Computed values

Within r2SCAN+rVV10, initially bare W(110), after adsorbing 7.1 O per nm² (0.85 nm² cell) (remark: from a provisional projection) is found to have a mean O-W ICOHP (added O bonded to 3 W) of -4.17 eV and a mean O-W bond order ICOBI (added O bonded to 3 W) of 0.51.